* alpha-NiMoO4 [C2/m], In substituting for Ni (site 2 of 2), 1 in 4: DFT-PBEsol M$_{tot}$ per cell 5 Bohr magnetons, maximum site-projected spin moment 1.450 Bohr magnetons
* tetragonal NiAl$_2$O$_4$ (nickel aluminum oxide) [I4$_1$/amd], point defect Fe$_{Al}$, 1 in 8: HISS (remark: doubtful: the cell isn't fully relaxed) M$_{tot}$ per cell 9 Bohr magnetons, maximum site-projected spin moment 1.755 Bohr magnetons
* rhombohedral V$_2$Te$_3$ [R$\bar{3}$c], neutral point defect Te$_{i}$, 30-atom cell: HISS M$_{tot}$ per cell 0.171 Bohr magnetons, maximum site-projected spin moment 2.664 Bohr magnetons
* trigonal In$_2$Al$_4$N$_3$P$_3$ [P3m1], point defect Fe$_{Al}$ (site 4 of 4), 1 in 12: DFT-r2SCAN (remark: doubtful: the moment doesn't fit the electron count, so bands are partly filled on this k-mesh) M$_{tot}$ per cell 4.875 Bohr magnetons, maximum site-projected spin moment 3.426 Bohr magnetons
* rhombohedral GeAs$_2$Te$_4$ [R$\bar{3}$m], point defect Mn$_{Ge}$, 1 in 4: r2SCAN+rVV10 M$_{tot}$ per cell 5 Bohr magnetons, maximum site-projected spin moment 4.403 Bohr magnetons
* tetragonal AgCu$_2$PSe$_4$ [I$\bar{4}$2m], point defect Co$_{Cu}$, 1 in 8: PBEsol+SOC M$_{tot}$ per cell 2.073 Bohr magnetons, maximum site-projected spin moment 1.704 Bohr magnetons, magnitude of the largest atomic orbital magnetic moment 0.319 Bohr magnetons
* trigonal K$_3$NaMo$_2$O$_8$ [P$\bar{3}$m1], point defect N$_{O}$ (3-fold site), 1 in 24: DFT-PBEsol M$_{tot}$ per cell 1 Bohr magnetons, maximum site-projected spin moment 0.558 Bohr magnetons
* orthorhombic Fr$_4$AuBr$_3$ [Cmmm], point defect Zn$_{Au}$, 1 in 4: DFT-r2SCAN M$_{tot}$ per cell 1 Bohr magnetons, maximum site-projected spin moment 0.352 Bohr magnetons
* Zn3Si3WO12 [R3], B substituting for Si, 1 in 6: DFT-r2SCAN M$_{tot}$ per cell 1 Bohr magnetons, maximum site-projected spin moment 0.536 Bohr magnetons
* monoclinic MgMoO$_4$ (magnesium molybdate) [C2/c], point defect F$_{O}$ (2-fold site), 1 in 24: DFT-r2SCAN M$_{tot}$ per cell 1 Bohr magnetons, maximum site-projected spin moment 0.494 Bohr magnetons
* gamma-InSe [R3m], Ta substituting for Se (site 2 of 2), 1 in 14: LC-ωPBE M$_{tot}$ per cell 1 Bohr magnetons, maximum site-projected spin moment 0.698 Bohr magnetons
* AgFeZr2F11 [C2/m], Lu substituting for Zr, 1 in 4: DFT-PBEsol M$_{tot}$ per cell 9 Bohr magnetons, maximum site-projected spin moment 3.834 Bohr magnetons